First-principles data

c-Si, at 6 GPa by HSE => calculated minimum direct band gap 3.345 eV [observed: Si (diamond, Fd-3m) at ambient pressure: smallest direct gap 3.4 eV (approximate)]
cristobalite-like BPO4 by GGA-PBEsol => calculated minimum direct band gap 7.489 eV
2H-SiC (P63mc), at 20 GPa by PBE0 => calculated minimum direct band gap 6.043 eV [observed: SiC (cubic, F-43m) at ambient pressure: smallest direct gap 6.0 eV (300 K)]
zinc-blende CdTe (F-43m) by HSE => calculated minimum direct band gap 1.328 eV [observed: band gap 1.5 eV (sphalerite, at Γ)]
InAl2N3 (P-3m1) by GW (G₀W₀@PBE) => calculated minimum direct band gap 4.080 eV
T2-MgAl2C2, -3% uniaxial strain along [11-20] by LDA (VWN) => calculated minimum direct band gap 2.698 eV
antifluorite K2Se (Fm-3m), at 1 GPa by PBE0@PBE => calculated minimum direct band gap 4.088 eV
AlBN2 (R3m), +1.6% biaxial strain in the (0001) plane by GW (G₀W₀@PBE) => calculated minimum direct band gap 5.524 eV
wurtzite MgO by GW (G₀W₀@PBE) => calculated minimum direct band gap 5.673 eV [observed: MgO (rock-salt, Fm-3m): band gap 7.8 eV (approximate)]
wurtzite ZnO, +3.6% biaxial strain in the (0001) plane by GW (G₀W₀@PBE) => calculated minimum direct band gap 1.937 eV [observed: unstrained ZnO (hexagonal, P63mc): band gap 3.3 eV]
Al3P2Sb (Imm2) by HSE06@PBE => calculated minimum direct band gap 1.301 eV
InGa2N3 (I-4m2) by PBE0@PBE => calculated minimum direct band gap 2.414 eV